Calculated properties

DFT (LDA) gives B8 beryllium sulfide (remark: doubtful: it includes the strain energy of another functional's geometry) an energy relative to wurtzite of 457.1 meV atom⁻¹.

PBEsol+D4 gives NiAs-type MgSe (P63/mmc) an energy relative to wurtzite of -71.39 meV atom⁻¹.

Tersoff (force field) gives zinc-blende gallium nitride an energy relative to wurtzite of 0.000 meV atom⁻¹.

DFT-PBEsol gives AlN (Fm-3m) an energy relative to wurtzite of 102.5 meV atom⁻¹.